Computed values

Formula; Space group; Case; Functional; Remark; Result
free-standing HfO2 slab (parent phase: monoclinic P21/c, orientation: (-111), cation layers: 6); -; bare, 1 Y_Hf and 1 H_i per 44 Å² cell, dopant sites in the top cation layer; r2SCAN+rVV10; not checked against measurements; "average change in bond vectors upon doping, cation layer 1 counted from the surface near the dopants 0.21 Å; average change in bond vectors upon doping, cation layer 2 counted from the surface near the dopants 0.05 Å; average change in bond vectors upon doping, cation layer 3 counted from the surface near the dopants 0.01 Å; average change in bond vectors upon doping, cation layer 4 counted from the surface near the dopants 0.00 Å; average change in bond vectors upon doping, cation layer 5 counted from the surface near the dopants 0.00 Å; average change in bond vectors upon doping, cation layer 6 counted from the surface near the dopants 0.00 Å"
T-phase (P42/nmc) Hf0.5Zr0.5O2 (100) film with 8 layers of metal ions and vacuum on both sides; -; hkl relative to a 3.6 Å × 3.6 Å × 5.2 Å cell, alternating Hf and Zr cation planes, each surface covered with 5 H2O per 37 Å² cell; r2SCAN+rVV10; "this method missed its lab check; the bare film is only metastable; it may have no barrier to the lower form; only metastable"; E_ads per H2O on the clean slab (negative if exothermic) -1.261 eV
CuAu-I ordered As2GaIn; P-4m2; tellurium substituting for arsenic paired with an indium vacancy, chemically ordered alloy, most stable configuration at every charge state; DFT-HSE06; "it may have changed its form; not checked against measurements"; formation enthalpy change of the defect in charge state -1 with +2% equibiaxial strain in the (001) plane, Fermi energy at the valence-band edge 187 meV
surface-fluorinated (-111)-oriented monoclinic HfO2 (fluorine areal density 18.3 nm⁻²); -; Si atom (bonded to 4 F) of intact adsorbed SiF4, adsorbate coverage of 0.76 per nm²; r2SCAN ΔSCF on r2SCAN+rVV10 geometries; "not checked against measurements; the surface is metastable, as it has a lower form"; "shift in Si 2p3/2 core ionisation energy relative to silicon attached to 4 F in SiF4 gas -0.28 eV; ΔBE_initial(Si 2p3/2) vs. Si bonded to 4 F in SiF4(g) 0.83 eV; Si 2p3/2 final-state shift (screening part only) vs. Si bonded to 4 F in SiF4(g) -1.11 eV"
one Ga atom on a free-standing trigonal-prismatic (1H) MoTe2 monolayer missing one Te atom from its upper face; -; -; HSE06+rVV10 on r2SCAN+rVV10 geometries; the same calculation in r2SCAN+rVV10 missed its lab check; "binding strength at the deepest site, measured from the isolated atom (positive if bound) 3.91 eV; ΔETS for atom permeation, referenced to the gas-phase atom -0.22 eV; energy at the most stable site relative to an adatom on the pristine sheet -2.27 eV; energy of the penetration transition state referenced to the adatom on the pristine sheet 1.42 eV"
substitutionally doped 2H-MoTe2 (P63/mmc, Re on Mo, site fraction 12.5%, N_Re = 1.6×10²¹ cm⁻³); -; bulk van der Waals crystal, ordered neutral dopants, lattice fixed at undoped-host r2SCAN+rVV10 values, mm2 (C2v) site, without spin-orbit coupling; HSE06 on r2SCAN+rVV10 geometries; "not checked against measurements; another form is close in energy, and other methods may prefer it"; "supercell magnetic moment per dopant atom 1 μ_B; on-site magnetic moment of rhenium 0.44 μ_B; magnetic moment μNN on the neighbors of Re -0.05 μ_B"
monoclinic (P21/c) Hf0.5Zr0.5O2 where Al occupies 6.25% of the cation sites and H occupies 3.12% of the anion sites; -; no applied stress, one SQS realization with cell contents Hf15Zr15Al2O62H2; DFT-PBEsol; -; "direction-averaged clamped-strain static permittivity 18.9; minimum principal static dielectric constant (clamped, constant strain) 15.7; second-largest principal static permittivity at constant strain 19.4; greatest principal value of the static relative permittivity tensor at zero strain change 21.5"
wurtzite GaN alloyed with Sr and Sn at 16.7% and 16.7% of the cation sites, respectively; -; stress-free, one Ga32Sr8Sn8N48 SQS, homogeneous ferroelectric reversal along the path through the layered-hexagonal nonpolar reference; r2SCAN+rVV10; -; "volume per cation at the transition state 26.24 Å³; axial ratio c/a at the transition state 1.406; theoretical energy gap (at the transition state) 0.59 eV"
beta-silicon nitride; -; interstitial hydrogen atom paired with an interstitial hydrogen atom, total magnetic moment 1 μB for q = -1 and 0 μB for q = -2, metastable configuration at q = -1; HISS; "one charge is never the lowest (negative U); the pair isn't bound at some charges; such values missed their lab check"; "PL band width W(0 K) for electron capture by the -1 state 0.97 eV; free-to-bound emission linewidth at 0 K (hole capture in charge state -2) 0.56 eV"
AlIr; Pm-3m; randomly distributed substitutional Mg on Al sites, 50% of Al sites, equivalent to 25.0 per 100 total lattice sites; DFT-PBEsol; -; "shortest Al–Al distance 3.00 Å; d_min(Al–Mg) 2.98 Å; d_min(Al–Ir) 2.53 Å; shortest Mg–Mg distance 2.94 Å; d_min(Mg–Ir) 2.59 Å; shortest Ir–Ir distance 2.85 Å"
Pt; Fm-3m; Be on Pt's site at the coherent twin boundary on (111); DFT-r2SCAN; this method missed its lab check; change in fault energy per 1% of sites, estimated for a dilute random solid solution -1.1 mJ/m²
hexagonal lanthana; -; copper substituting for lanthanum; DD-RSH-CAM; "the carriers may be the host's own; a charge may not be stable; a further charge may be stable; this method missed its lab check"; highest stable charge state 4 e
Zn replacing Al near the interface of an amorphous Al2O3 layer on amorphous In3GaZn2O8; -; z = 1.3 Å into a-Al2O3 (z = 0 at interface 1), bonding neighbors: 4 O; HISS; "one site in one model; a metastable level in HSE06; includes a wider rearrangement of the stack; involves a charge at which the stack's own anions bond to each other; the same calculation in HSE06 missed its lab check"; (+1/0) charge transition level above the VBM of amorphous In3GaZn2O8 2.08 eV
bixbyite In2O3; Ia-3; Mg on In's site next to Si on In's site, charge +1, spin 1/2, on the In site with 6 O at a mean 2.18 Å and the In site with 6 O at a mean 2.19 Å, about C1 symmetry, nucleus: Si with 4 O at 1.66 to 1.70 Å, part of the defect, 2.81 Å from the atom with the most spin; PBEsol on HSE06 geometries; "a lower, rearranged state exists; the isotropic part lacks core polarization"; "Si-29 contact hyperfine constant 5.20 MHz; anisotropic ²⁹Si hyperfine constant b (A∥ = a + 2b) -0.47 MHz"
S diffusion along the coincidence interface of Ir(111) with bcc Ta(110); -; 6:5 interface supercell, azimuthal rotation 19.5°, misfit strain of 0.8% and -1.3% taken up by Ta; DFT-r2SCAN; "this method missed its lab check; an idealized interface; metastable, as the host can rebuild around the defect; the defect probably lies lower away from the interface"; excess energy of interstitial or interstitialcy S over the most favorable S state there 0.00 eV
the gas-phase ligand exchange W(CH3)3Br2 + Al(CH3)3 → W(CH3)4Br + Al(CH3)2Br; -; -; ωB97X-D3(BJ); -; "W–Br interatomic distance for the bond that reacts in the first reactant 2.45 Å; Mayer's bond order for the reacting tungsten-bromine bond in the first-listed reactant 1.05; W Hirshfeld charge (first reactant) 0.54 e; second reactant's reacting Al–C bond length 1.96 Å; Al-C Mayer BO (reacting bond, reactant 2) 1.05; charge on the aluminum centre in the second reactant by Hirshfeld partitioning 0.59 e"
Si0.5Ge0.5(100)-(2×1) slab whose dimer atoms each carry one Cl; -; "Si atom (in H8NSi3; bonded to 2 H and N, and to Cl of the surface) of reacted trisilylamine (split into ClH8NSi3 (with Cl from the slab, with no bond to the surface) and H (on Ge)), adsorbate coverage of 0.82 per nm²"; PBEsol ΔSCF on r2SCAN+rVV10 geometries; "its lab check passed, but had no case like this; one random arrangement of the alloy; other products may be lower"; "Si 2p3/2 binding energy (referenced to the vacuum level of the adsorbate-free surface, calibrated to one measured line) 107.04 eV; binding energy offset of the silicon 2p3/2 photoemission peak from the substrate's own peak 1.67 eV"
formation of CH* and adsorbed atomic carbon from CHC* on iridium (111) precovered with N at an areal density of 5.8 at./nm²; -; periodic surface cell of 1.03 square nanometres; harmonic transition-state theory on r2SCAN+rVV10//rev-vdW-DF2; the same calculation in rev-vdW-DF2 missed its lab check on clean surfaces' barriers; base-10 logarithm of the per-site reverse rate constant in s⁻¹ at 300 °C and unit coverages 1.1
bcc W bicrystal with interstitial P at its Σ3 (111)[1-10] symmetric tilt boundary; -; uniaxial tensile strain along the GB normal at 0 K with fixed transverse dimensions, one phosphorus atom per 0.17 nm² of GB, bicrystal of 30 sites, 4.5 Å wide at its narrowest, 14 Å between GBs; DFT-r2SCAN; "not checked against measurements; less sure, as a step didn't converge; the boundary with P gave way in part first, so it may depend much on the loading steps"; relative difference in ideal tensile strength (segregated minus clean boundary) -34.1 %
amorphous indium zinc oxide with an atomic In:Zn ratio of 1:2; -; "In atom (neighbours O at 2.11, 2.11, 2.14 and 2.19 Å; H at 1.88 Å; nearest metal Zn at 2.88 Å; 1.88 Å from the defect) at interstitial H (charge -1; as H on metal; nearest metals In at 1.9 Å, Zn at 2.0 Å, In at 2.2 Å, In at 3.2 Å and In at 3.2 Å)"; DFT-r2SCAN; "such values missed their lab check, which had only other elements; a learned potential made the glass; usually not the lowest form at this charge"; "C_Q (e²qQ/h) of ¹¹⁵In 248 MHz; electric field gradient asymmetry parameter 0.56"
dried amorphous SiO2, with strained, exposed Si and 1.4 free OH per nm²; -; "N atom (bonded to 2 C and Zr, and to Si of the surface; one of 2 alike) of intact adsorbed Zr(NMe2)4, coverage 0.69 per nm²"; r2SCAN ΔSCF on r2SCAN+rVV10 geometries; "its lab check passed, but had no case like this; one small patch, and a learned potential made the glass; the surface is metastable, as it has a lower form"; N 1s binding energy (referenced to the vacuum level of the adsorbate-free surface, calibrated to one measured line) 404.99 eV
zinc-blende CdTe; F-43m; Nb on Cd's site; r2SCAN+rVV10 with HSE06 band edges; "a further charge may be stable; a charge may not be stable"; highest stable charge state 2 e
N6Ta5; P6_3/mcm; C(i) migration, in its stable configuration C displaces N and occupies its site, at the highest-energy transition state for 3D diffusion, C coordinated by 3 N and 4 Ta; DFT-r2SCAN; the real crystal is probably full of vacancies, unlike this ideal one; "shortest carbon-nitrogen distance 1.77 Å; shortest carbon-tantalum distance 1.95 Å; distance between the C atom and the closest N site of the perfect lattice 1.63 Å; jump length of C 1.73 Å"
Cl-doped cubic ZnS (F-43m) with 3.12% of the S sites substituted (8.0×10²⁰ cm⁻³); -; neutral dopants on a regular lattice, r2SCAN cell of the dopant-free crystal, SOC off; DFT-r2SCAN; not checked against measurements; "doping-induced valence band edge shift (aligned at the host cores) -0.061 eV; fraction of spectral weight preserved at the valence band edge 97 %; Cl contribution to the valence band maximum 0.7 %; ΔEC on doping (host-core aligned) -0.091 eV; spectral weight retained by the conduction band edge 99 %; Cl share of the CB edge 1.6 %"